First-principles data

* ScHf4TaGe4 [#83], face: (1 0 0), rich: Sc: r2SCAN surface energy of the lowest termination of (100) at the Sc-rich limit 1.36 J/m², work function of the lowest termination of (100) at the Sc-rich limit 3.94 eV